According to harmonic transition-state theory on optB88-vdW//rev-vdW-DF2, dissociation of adsorbed BHOC(CH3)(CHC(CH3)(O)) into acac* and BH* on Pt(111) (acac: acetylacetonate) (remark: the same calculation in rev-vdW-DF2 missed its lab check on barriers) has a log₁₀ of the forward rate constant kf (s⁻¹) at 200 °C of 1.6, a log₁₀ of the forward rate constant kf (s⁻¹) at 300 °C of 3.6, a log₁₀ of the forward rate constant kf (s⁻¹) at 400 °C of 5.0 and a log10 kb (s⁻¹ per site, unit coverages) at 300 °C of 8.0.

According to harmonic transition-state theory on rev-vdW-DF2, the reaction Ru(cymene)(tmm)* → Ru(tmm)* + cymene* on Ru(0001) precovered with 7.5 O per nm² (1.59 nm² cell, cymene: p-cymene, tmm: trimethylenemethane) (remark: this method missed its lab check on clean surfaces' barriers; the path may rise further; only an estimate, as no saddle converged; may be too fast, as any rise to the separated fragments isn't counted) has a log₁₀ of the forward rate constant kf (s⁻¹) at 200 °C of -4.5, a log₁₀ of the forward rate constant kf (s⁻¹) at 300 °C of -1.5 and a log₁₀ of the forward rate constant kf (s⁻¹) at 400 °C of 0.6.